Within MS2, HfTiAsP (#186) is found to have an electronic DOS in a window of about ±0.2 eV centered on the Fermi energy of 0.279 states/eV per atom.
SnHg4Se2Te3 (#8) was studied in hybrid DFT (HSE06), where its electronic DOS in a window of about ±0.2 eV centered on the Fermi energy equals 0.146 states/eV per atom.
Within hybrid DFT (HSE06), RhCu2Mg3 (#123) is found to have an electronic DOS in a window of about ±0.2 eV centered on the Fermi energy of 0.271 states/eV per atom.
δ-Sb2Te (under biaxial strain of +1.5% in the (10-10) plane, other dimensions fixed) was studied in r2SCAN+D3(BJ), where its electronic DOS in a window of about ±0.2 eV centered on the Fermi energy equals 0.060 states/eV per atom, its E(ε) − E(0) equals 3.451 meV atom⁻¹ and its ⟨σ_∥⟩ (tension positive) equals 1.137 GPa.
ScNb2Mn3 (P4/mmm) (at 2 GPa) was studied in DFT (r2SCAN) (remark: doubtful: the run may have ended in a false, metastable or unconverged electronic or spin state), where its electronic DOS in a window of about ±0.2 eV centered on the Fermi energy equals 0.672 states/eV per atom, its spin polarization near the Fermi level equals -66.09 % and its largest single-site spin moment (m_max) equals 2.683 μB.
NbRhAl2 (#123) was studied in hybrid DFT (HSE06), where its electronic DOS in a window of about ±0.2 eV centered on the Fermi energy equals 0.275 states/eV per atom and its average v_F equals 7.337 10⁵ m/s.
Within optB86b-vdW, NbPdSi (#194) is found to have an electronic DOS in a window of about ±0.2 eV centered on the Fermi energy of 0.559 states/eV per atom.
ordered Mo0.25W0.75 (#71) (keeping the TaW3 lattice) was studied in hybrid DFT (HSE06), where its electronic DOS in a window of about ±0.2 eV centered on the Fermi energy equals 0.345 states/eV per atom and its average v_F equals 8.318 10⁵ m/s.
3R-TaS2 (biaxial ε_∥ = -2%, (0001) plane) was studied in rev-vdW-DF2, where its electronic DOS in a window of about ±0.2 eV centered on the Fermi energy equals 0.736 states/eV per atom, its average v_F equals 2.748 10⁵ m/s, its E(ε) − E(0) equals 13.85 meV atom⁻¹ and its ⟨σ_∥⟩ (tension positive) equals -6.007 GPa.
Ti2Nb2N3 (#12) was studied in rSCAN, where its electronic DOS in a window of about ±0.2 eV centered on the Fermi energy equals 0.464 states/eV per atom.
Within WC, TiS (P63/mmc) (-3.6% uniaxial strain along [1-100], other dimensions held) is found to have an electronic DOS in a window of about ±0.2 eV centered on the Fermi energy of 0.530 states/eV per atom and an average v_F of 2.763 10⁵ m/s.
PdNi5 (Cmmm) was studied in DFT-PBEsol, where its electronic DOS in a window of about ±0.2 eV centered on the Fermi energy equals 1.628 states/eV per atom, its spin polarization near the Fermi level equals -80.73 %, its Hill shear modulus equals 98.69 GPa, its E_VRH equals 257.9 GPa, its largest single-site spin moment (m_max) equals 0.710 μB and its Poisson's ratio ν_H in the Hill approximation equals 0.307.
Ru4PdSi5 (#123) was studied in hybrid DFT (HSE06), where its electronic DOS in a window of about ±0.2 eV centered on the Fermi energy equals 0.136 states/eV per atom.
Within DFT-PBEsol, SrCd5 (P6/mmm) is found to have an electronic DOS in a window of about ±0.2 eV centered on the Fermi energy of 0.407 states/eV per atom.
Within rVV10, Y3Pd2Cu (#123) is found to have an electronic DOS in a window of about ±0.2 eV centered on the Fermi energy of 0.618 states/eV per atom.
Nb3Cu (#223) was studied in hybrid DFT (HSE06), where its electronic DOS in a window of about ±0.2 eV centered on the Fermi energy equals 1.163 states/eV per atom.
Within vdW-DF2, HgMn3STe3 (#38) (remark: not the ground state) is found to have an electronic DOS in a window of about ±0.2 eV centered on the Fermi energy of 0.371 states/eV per atom, a spin polarization near the Fermi level of -11.51 % and a largest single-site spin moment (m_max) of 4.226 μB.
Within DFT (LDA), SrAgPtSi2 (#119) is found to have an electronic DOS in a window of about ±0.2 eV centered on the Fermi energy of 0.461 states/eV per atom.
Within DFT (r2SCAN), VGeP (#107) is found to have an electronic DOS in a window of about ±0.2 eV centered on the Fermi energy of 0.397 states/eV per atom and an average v_F of 3.068 10⁵ m/s.
TaTiSi4 (#38) was studied in DFT (LDA), where its electronic DOS in a window of about ±0.2 eV centered on the Fermi energy equals 0.457 states/eV per atom.
Within LDA (VWN), Re2CoSn3 (#65) is found to have an electronic DOS in a window of about ±0.2 eV centered on the Fermi energy of 0.865 states/eV per atom.
Within optB88-vdW, HfZrRu2Sb2 (#115) (uniaxial strain ∥ [110]: +2.4%, transverse dimensions constant) is found to have an electronic DOS in a window of about ±0.2 eV centered on the Fermi energy of 1.387 states/eV per atom, an E(ε) − E(0) of 8.420 meV atom⁻¹ and a uniaxial stress (tension positive) of 4.634 GPa.
Within DFT (r2SCAN), Cs3O4F (I4/mmm) is found to have an electronic DOS in a window of about ±0.2 eV centered on the Fermi energy of 1.587 states/eV per atom.
Within DFT (r2SCAN), Zr2TaCN (#5) (keeping the Zr2VCN lattice) is found to have an electronic DOS in a window of about ±0.2 eV centered on the Fermi energy of 0.313 states/eV per atom.
Within DFT (LDA), Zr3In2Ga (#123) is found to have an electronic DOS in a window of about ±0.2 eV centered on the Fermi energy of 0.716 states/eV per atom.
Au2Al (#12) was studied in DFT-PBEsol, where its electronic DOS in a window of about ±0.2 eV centered on the Fermi energy equals 0.250 states/eV per atom.
CaInN (#129) was studied in DFT (r2SCAN), where its electronic DOS in a window of about ±0.2 eV centered on the Fermi energy equals 0.118 states/eV per atom.
ZrSn2Se4Te2 (#156) (biaxial ε_∥ = +0.75%, (0001) plane) was studied in r2SCAN+D3(BJ), where its electronic DOS in a window of about ±0.2 eV centered on the Fermi energy equals 0.117 states/eV per atom, its E(ε) − E(0) equals 0.943 meV atom⁻¹ and its ⟨σ_∥⟩ (tension positive) equals 0.718 GPa.
Within DFT-PBEsol, InGeSb2 (#166) (keeping the InSnSb2 lattice) is found to have an electronic DOS in a window of about ±0.2 eV centered on the Fermi energy of 0.602 states/eV per atom and an average v_F of 9.136 10⁵ m/s.
In2Ga2N3As (Pmm2) (+3.6% biaxial strain in the (010) plane, other dimensions held) was studied in MS2, where its electronic DOS in a window of about ±0.2 eV centered on the Fermi energy equals 0.113 states/eV per atom.
Ni3Ge (#139) was studied in hybrid DFT (HSE06), where its electronic DOS in a window of about ±0.2 eV centered on the Fermi energy equals 0.352 states/eV per atom and its average v_F equals 6.755 10⁵ m/s.
Within hybrid DFT (HSE06), Pt3Ni2Au (#123) (remark: doubtful: the run may have ended in a false, metastable or unconverged electronic or spin state) is found to have an electronic DOS in a window of about ±0.2 eV centered on the Fermi energy of 0.358 states/eV per atom and a spin polarization near the Fermi level of -26.97 %.